Simulation summary

With r2SCAN+U+rVV10, we obtain for Sn2VI6 (C2/m, no. 12) an electron effective mass along b of 0.67 m_e, a conduction-band effective mass at 14° from [101] of 1.2 m_e and a conduction-band effective mass at 11° from [10−1] of 4.3 m_e.

Calculations on Ba2La2NiTe2O12 (R-3, no. 148) with r2SCAN+U yield an ab-plane effective electron mass of 1.6 m_e and an electron effective mass along c of 11 m_e.

With r2SCAN, we obtain for NaHSeO4 (P2_1/c, no. 14) an electron effective mass along b of 0.62 m_e, an electron effective mass m* along a direction tilted 15° from the reciprocal axis a* of 0.64 m_e and an effective electron mass at 15° to the c direction of 0.67 m_e.

Calculations on NbHSe2 (R3m, no. 160) with r2SCAN+rVV10 yield an ab-plane effective electron mass of 0.70 m_e and an electron effective mass along c of 0.59 m_e.

Calculations on Sr2Cr2F10·H2O (Cmce) with r2SCAN+U yield an effective electron mass in the a direction of 0.69 m_e.

With r2SCAN+U+rVV10, we obtain for alpha-VO(SO4) an ab-plane effective electron mass of 3.5 m_e and an electron effective mass along c of 1.1 m_e.

Calculations on WMo3Se2S6 (P-6m2, no. 187) with r2SCAN+rVV10 yield an ab-plane effective electron mass of 0.45 m_e.

With r2SCAN+U, we obtain for K2CoBr2F2 (C2/m) an electron effective mass along b of 40 m_e.

With r2SCAN, we obtain for RaPm2PdO5 (P4/mbm, no. 127) an ab-plane effective electron mass of 4.3 m_e and an electron effective mass along c of 2.4 m_e.

With r2SCAN, we obtain for BaScBSe4 (P21/m) an electron effective mass along b of 0.83 m_e, a me* along [10−1] of 1.5 m_e and a conduction-band effective mass at 18° from [101] of 2.8 m_e.

Calculations on C14H11O4Rb (C2/c, no. 15) with r2SCAN+rVV10 yield an electron effective mass along b of 2.5 m_e, an electron effective mass along c of 3.1 m_e and an electron effective mass perpendicular to the bc plane of 6.1 m_e.

With r2SCAN+rVV10, we obtain for C12H8O4Pb (C2/c, no. 15) an electron effective mass along b of 0.81 m_e, an electron effective mass m* along a direction tilted 13° from the reciprocal axis a* of 1.2 m_e and an effective electron mass at 13° to the c direction of 2.2 m_e.